Computed values

At the PBEsol+DMFT level, RuFe₂AlC in P4/mmm shows a highest long-lived on-site d-electron moment in the paramagnetic (PM) phase of 0.881 μ_B, a maximum short-time (τ = 0) d-shell moment of 1.905 μ_B and a mass enhancement m*/m of 2.170. At the MACE-MPA-0 (machine-learned potential) level, NaLaIn₂Cl₆ in R3 shows a volume per atom of 33 Å³ per atom. According to HSE06, SrB2S4 in R-3 has a computed E_g^dir of 4.028 eV. According to optB88-vdW, TiGaBr₆ in R-3 has a volume per atom of 27 Å³ per atom. At the HSE06 level, Ca₄HgTe₄S in Immm shows a volume per atom of 30 Å³ per atom. According to OFR2, Ta₃NbAl₁₂ in Im-3m has a reflectance (589 nm) of 55.09 %, an index of refraction at 589 nm of 1.694, an extinction coefficient k at 589 nm of 2.798, an index of refraction at 193 nm of 1.395 and an extinction coefficient k at 193 nm of 2.988. According to HSE06, CdPd₅AlGa in I4mm has a computed band gap E_g of 0.0 eV. According to BLYP, RuCo₂IrRh₂Al₆ in Pmm2 (remark: doubtful: it includes the strain energy of another functional's geometry) has an enthalpy of formation of -0.8 eV per atom. According to PBEsol, Co3Pt8 in C2/m has a crystal density of 18.82 g/cc, a mean nearest-neighbour distance of 2.615 angstrom, a lattice constant a of 8.503 angstrom, a length of lattice vector b of 3.814 angstrom, a unit-cell edge length c of 9.812 angstrom and an angle between the a and c axes of the conventional cell of 105.5 °. According to MACE-MPA-0 (machine-learned potential), CsCd4Bi3 in P4/mmm has an elastic stiffness coefficient c44 of 1.43 GPa, an isotropic Poisson ratio (VRH) of 0.428, a longitudinal wave velocity of the polycrystalline aggregate of 1.553 km s⁻¹, a v_t (polycrystal) of 0.552 km s⁻¹ and a Debye temperature derived from elastic moduli of 57.01 K. According to SevenNet-l3i5 (machine-learned potential), CaMnSb2 in P4/nmm (+3% biaxial strain in the (001) plane) has a volume per atom of 26 Å³ per atom. According to HSEsol, MgCd₃Se₄ in P2₁/m has a computed band gap E_g of 0.6 eV. According to PBEsol, Ti₂GaN in P6₃/mmc (+0.8% uniaxial strain along [1-100]) has a computed band gap E_g of 0.0 eV. At the DD-RSH-CAM level, BaCdAsF in P4/nmm (+1.5% uniaxial strain along [001]) shows a computed E_g^dir of 1.975 eV. At the PBEsol+D3 level, MgSnO₂ in Pmmn (remark: doubtful: it includes the strain energy of another functional's geometry) shows an enthalpy of formation of -1.8 eV per atom. According to rev-vdW-DF2, Zr₂WTiTe₈ in C2/m (-3% biaxial strain in the (100) plane) has a volume per atom of 27 Å³ per atom.